Calculated properties

## La3Zn4Sn4 [Immm]
r²SCAN results
first-neighbor distance r(Zn–Sn): 2.57 Å
first-neighbor distance r(La–Sn): 3.40 Å
first-neighbor distance r(La–Zn): 3.42 Å

## CuV4Se8 [F-43m]
r²SCAN results
first-neighbor distance r(Cu–Se): 2.37 Å
first-neighbor distance r(V–Se): 2.45 Å

## SrMgPt [P4/nmm]
r²SCAN results
first-neighbor distance r(Mg–Pt): 2.73 Å
first-neighbor distance r(Sr–Pt): 3.26 Å

## KHgF4 [I4/mcm]
r²SCAN results
first-neighbor distance r(Hg–F): 2.05 Å
first-neighbor distance r(K–F): 2.67 Å

## SrY2PdO6 [P21/c]
r²SCAN results
first-neighbor distance r(Pd–O): 1.98 Å
first-neighbor distance r(Y–O): 2.23 Å
first-neighbor distance r(Sr–O): 2.31 Å

## Y2ZnIn2 [C2/m]
r²SCAN results
first-neighbor distance r(Zn–In): 2.66 Å
first-neighbor distance r(Y–In): 3.14 Å

## LiY3Tl4 [R-3m]
r²SCAN results
first-neighbor distance r(Y–Tl): 3.12 Å
first-neighbor distance r(Li–Tl): 3.19 Å

## NiPtCrO6 [P-31c]
r2SCAN+U results
first-neighbor distance r(Cr–O): 1.89 Å
first-neighbor distance r(Pt–O): 1.97 Å
first-neighbor distance r(Ni–O): 2.04 Å

## Y3Np2O10 [C2/m]
r²SCAN results
first-neighbor distance r(Np–O): 2.13 Å
first-neighbor distance r(Y–O): 2.29 Å

## KCuPdO2 [Imma]
r²SCAN results
first-neighbor distance r(Cu–O): 1.80 Å
first-neighbor distance r(Pd–O): 2.04 Å
first-neighbor distance r(K–O): 2.54 Å

## MgPt2Ag [P4/mmm]
r²SCAN results
first-neighbor distance r(Mg–Pt): 2.81 Å
first-neighbor distance r(Pt–Ag): 2.81 Å

## Na2AgYCl6 [R3]
r2SCAN+rVV10 results
first-neighbor distance r(Y–Cl): 2.62 Å
first-neighbor distance r(Ag–Cl): 2.67 Å
first-neighbor distance r(Na–Cl): 2.72 Å

## BiCrTiO6 [P42nm]
r2SCAN+U results
first-neighbor distance r(Ti–O): 1.94 Å
first-neighbor distance r(Cr–O): 1.98 Å
first-neighbor distance r(Bi–O): 2.10 Å

## HgOs2F11 [C2/m]
r²SCAN results
first-neighbor distance r(Os–F): 1.83 Å
first-neighbor distance r(Hg–F): 2.67 Å

## Cr6AlSi [Pm-3]
r²SCAN results
first-neighbor distance r(Cr–Cr): 2.27 Å
first-neighbor distance r(Cr–Si): 2.58 Å
first-neighbor distance r(Cr–Al): 2.60 Å

## C16H14Cl3N3O [P-1]
r2SCAN+rVV10 results
first-neighbor distance r(H–Cl): 2.14 Å